compound, symmetry, system, theory, result
Sn3PbSi2, Imm2, +2.4% isotropic strain within the (100) plane, DFT (r2SCAN), volume 31.7 Å³/atom
YMn2Ga2C, P4/mmm, under uniaxial strain of -2% in the [100] direction, DFT (PBEsol), "density of states within about 0.2 eV of the Fermi level 0.548 states/eV per atom; spin polarisation near the Fermi level -17.25 %; largest spin moment on one atom 1.004 μB; energy relative to the unstrained cell 5.762 meV/atom; uniaxial stress, positive in tension -6.822 GPa"
SnSi3, P-4m2, under 0.5 GPa pressure, DFT (r2SCAN), lattice constant a 4.025 Å; lattice constant c 5.739 Å; density 3.625 g/cm³; mean distance to the nearest neighbour 2.433 Å; shortest distance from Sn to its first shell of neighbours 2.557 Å; longest distance from Sn to its first shell of neighbours 2.557 Å
B4PAsSb2, Amm2, -, DFT (r2SCAN), lowest optical phonon at the zone centre (negative if imaginary) 100.9 cm⁻¹; mean lattice thermal conductivity at 300 K 159.9 W/(m K); mean lattice thermal conductivity at 300 K with a single isotope of each element 192.1 W/(m K)